Computed values

Q: What does MACE-MPA-0 (machine-learned potential) give for Ni₄AgCo₃ [No. 123] (remark: without LO-TO splitting)?
A: The highest phonon wavenumber at q = 0 (without LO–TO splitting) is 247 cm⁻¹.